compound  system  method  remark  average initial-state O 1s BE shift vs. the same atoms in the defect-free cell [eV]
amorphous phase of InGaZnO₄ (3 K/ps quench)  13 O atoms (those within 4 Å of the defect) at an O vacancy (charge 0; the missing O was bonded to 2 In and 1 Zn; nearest metals Zn at 1.6 Å, In at 1.9 Å, In at 1.9 Å, Ga at 3.3 Å and Zn at 3.6 Å)  r²SCAN  not checked against measurements; a learned potential made the glass  0.03